{"compound": "WPtS2Se2", "space_group": "C2/m, #12", "method": "r²SCAN+rVV10", "average DOS within approximately ±0.2 eV of the Fermi level [states/eV per atom]": 0.427}
{"compound": "Ti2SiC", "space_group": "P4/mmm, #123", "system": "-0.5% [100] uniaxial strain", "method": "LDA", "average DOS within approximately ±0.2 eV of the Fermi level [states/eV per atom]": 0.206, "Fermi-surface average of v_F [10⁵ m/s]": 3.357, "energy relative to the unstrained structure [meV per atom]": 0.232, "uniaxial stress σ (positive in tension) [GPa]": -1.148}
{"compound": "Ta4GaC2P", "space_group": "P-6m2, #187", "method": "HSEsol", "remark": "without LO-TO splitting", "highest phonon wavenumber at q = 0 (without LO–TO splitting) [cm-1]": 686}
{"compound": "ScRuRh2B", "space_group": "P4/mmm, #123", "method": "PBEsol", "incompressibility [GPa]": 223}
{"compound": "Cd4SnS4Te", "space_group": "R3m, #160", "method": "optB86b-vdW", "average DOS within approximately ±0.2 eV of the Fermi level [states/eV per atom]": 0.137}
{"compound": "Ag3SO4F", "space_group": "P-43m, #215", "method": "HSE06", "lowest zone-center optical phonon frequency (negative if imaginary) [cm-1]": 42.63}
{"compound": "Nb2CoPd3", "space_group": "C2, #5", "method": "PET-OMat-S (machine-learned potential)", "incompressibility [GPa]": 175}
{"compound": "GaBNP", "space_group": "P3m1", "system": "at 8 GPa", "method": "PBEsol", "remark": "without LO-TO splitting", "highest phonon wavenumber at q = 0 (without LO–TO splitting) [cm-1]": 927}
{"compound": "CsGaSe2", "space_group": "C2/c", "method": "evGW@r²SCAN", "calculated smallest valence-to-conduction band gap at the same k-point [eV]": 4.755}
{"compound": "LaAuGe", "space_group": "P-6m2", "method": "PBEsol", "formation energy per atom [eV atom⁻¹]": -0.9}
{"compound": "Mg2HgZn2S5", "space_group": "R3m, #160", "method": "PBEsol", "elastic stiffness c13 [GPa]": 44.81, "elastic stiffness c33 [GPa]": 113.4, "elastic stiffness c44 [GPa]": 16.85, "ν_VRH": 0.354, "polycrystalline longitudinal elastic wave velocity v_l [km/s]": 4.728, "transverse elastic wave velocity in the polycrystal [km/s]": 2.250}
{"compound": "Pb3Mg2S5", "space_group": "R-3m, #166", "method": "HSE06", "calculated band gap [eV]": 1.0}
{"compound": "NbMo3", "space_group": "Fm-3m, #225", "method": "r²SCAN", "electrical resistivity at 300 K [micro-ohm cm]": 6}
{"compound": "Ti4AsSbBi2", "space_group": "P2/m, #10", "method": "HSE06", "average volume per atom [Å³/atom]": 21}
{"compound": "LaGaSe2", "space_group": "P21, #4", "method": "PBEsol", "electron band mass [m0]": 0.33}
{"compound": "Ti4AuAg", "space_group": "Cmmm", "method": "EAM (force field)", "remark": "doubtful: it relaxed to a cell whose proportions differ from the given one's by over 8%; without LO-TO splitting", "highest phonon wavenumber at q = 0 (without LO–TO splitting) [cm-1]": 262}
{"compound": "NaPd2", "space_group": "Fd-3m", "method": "HSE06", "formation energy per atom [eV atom⁻¹]": -0.2}
{"compound": "HfIrSn", "space_group": "F-43m", "method": "optB88-vdW", "average DOS within approximately ±0.2 eV of the Fermi level [states/eV per atom]": 1.360, "Fermi-surface average of v_F [10⁵ m/s]": 2.530}
{"compound": "Al2TeS2", "space_group": "Cc, #9", "method": "TASK", "electron band mass [m0]": 0.43}
{"compound": "SrMg2InSn", "space_group": "I4mm, #107", "method": "LDA", "formation energy per atom [eV atom⁻¹]": -0.4}
{"compound": "Heusler MnCo2Ge", "system": "biaxial ε_∥ = -3%, (001) plane", "method": "PBEsol", "average volume per atom [Å³/atom]": 11}
{"compound": "TaNbWMo", "space_group": "I4/mmm, #139", "system": "biaxial ε_∥ = -1%, (001) plane", "method": "PBEsol", "average volume per atom [Å³/atom]": 16}
{"compound": "NiBiSe", "space_group": "Pmn21, #31", "method": "optPBE-vdW", "formation energy per atom [eV atom⁻¹]": -0.2}
{"compound": "BeGaAlTe4", "space_group": "I-4, #82", "method": "HISS+SOC", "calculated band gap [eV]": 1.7}
{"compound": "Ti3TaN", "space_group": "Pm-3m, #221", "method": "vdW-DF-cx", "average DOS within approximately ±0.2 eV of the Fermi level [states/eV per atom]": 0.566, "Voigt–Reuss–Hill shear modulus [GPa]": 97.49, "aggregate Young's modulus Y (VRH) [GPa]": 249.9, "elastic stiffness c11 [GPa]": 290.2, "elastic stiffness c12 [GPa]": 140.9, "elastic stiffness c44 [GPa]": 116.5}
{"compound": "Ti3NbB4", "space_group": "Cm, #8", "method": "HSE06", "polycrystalline longitudinal elastic wave velocity v_l [km/s]": 9.884, "transverse elastic wave velocity in the polycrystal [km/s]": 6.322, "θ_D from elastic constants [K]": 939.8}
{"compound": "W2VC2Si", "space_group": "Cm, #8", "method": "PBEsol", "formation energy per atom [eV atom⁻¹]": 0.0}
{"compound": "Nb2BAs", "space_group": "P63/mmc, #194", "method": "MS-PBEl", "average volume per atom [Å³/atom]": 15}
{"compound": "Ta2ZrV2N5", "space_group": "P3m1, #156", "method": "r²SCAN", "average DOS within approximately ±0.2 eV of the Fermi level [states/eV per atom]": 0.237}
{"compound": "Pd3AuZn4", "space_group": "P4/mmm, #123", "method": "HSE06", "average DOS within approximately ±0.2 eV of the Fermi level [states/eV per atom]": 0.196}
{"compound": "Cu3Si2", "space_group": "C2/m", "method": "PET-OMAD-S (machine-learned potential)", "lowest zone-center optical phonon frequency (negative if imaginary) [cm-1]": 128.7}
{"compound": "MgCdPd3Si", "space_group": "R3m, #160", "system": "-1.6% [1-100] uniaxial strain", "method": "PBEsol", "average DOS within approximately ±0.2 eV of the Fermi level [states/eV per atom]": 0.212, "energy relative to the unstrained structure [meV per atom]": 2.144, "uniaxial stress σ (positive in tension) [GPa]": -2.699}